Computed values

According to transition-state theory on optB88-vdW//r2SCAN+rVV10, MoCl5 adsorbed on a full inhibitor layer of dichlorodimethylsilane (bound by SiMe2Cl2 + H* → SiC2H6Cl* + HCl; 2.8 per nm²), less one molecule per cell, on amorphous SiO2 with 4.1 OH per nm² (1.45 nm² cell) (remark: not checked against measurements; one patch of a glass that a learned potential made; the slab has a lower form; with estimated vibrations) has a Arrhenius activation energy of molecular desorption (400 °C) of 0.71 eV, a log10 of the rate constant of molecular desorption in s⁻¹ (250 °C) of 9.6, a log10 of the rate constant of molecular desorption in s⁻¹ (400 °C) of 11.2 and a log10 of the rate constant of molecular desorption in s⁻¹ (550 °C) of 12.2.
At the r2SCAN level, an O atom (bonded to 3 In; 2.33 Å from the defect) at interstitial H (charge +1; as a hydroxyl; nearest metals In at 2.4 Å, Ga at 2.7 Å, In at 2.7 Å, In at 2.8 Å and In at 2.9 Å) in amorphous InGaO_x (In/Ga = 3/1) (remark: not checked against measurements; a learned potential made the glass; without the cell's charged background, about 0.2 eV higher per unit of positive charge; with the core hole its sign may differ) shows an initial-state O 1s binding-energy shift (relative to its element's mean in the defect-free film) of -0.24 eV and an initial-state O 1s binding-energy shift (relative to the same atom without the defect) of 0.24 eV.